[GGA-PBE] orthorhombic IrNiSi2 in Pmc2_1: bulk modulus K = 187 GPa
[PET-MAD-S 1.6 (machine-learned potential)] ScTaC2 in R-3m: bulk modulus K = 219 GPa
[MACE-MPA-0+D3(BJ) (machine-learned potential)] monoclinic BiAsSb6Se12 in Pm: bulk modulus K = 36 GPa
[GGA-PBEsol] rhombohedral In2Ga2As3Sb in R3m: bulk modulus K = 57 GPa
[MACE-MPA-0 (machine-learned potential)] Ba2TiNbO6 in Fm-3m: bulk modulus K = 156 GPa
[EAM (force field)] orthorhombic Mg3CuAg4 in C222 (remark: doubtful: it relaxed to a cell whose proportions differ from the given one's by over 8%): bulk modulus K = 79 GPa
[GGA-PBE] tetragonal lithium metathioborate in I-42d: bulk modulus K = 71 GPa
[PET-MAD-S 1.6 (machine-learned potential)] monoclinic NaLi5Cl4Br2 in C2/m: bulk modulus K = 30 GPa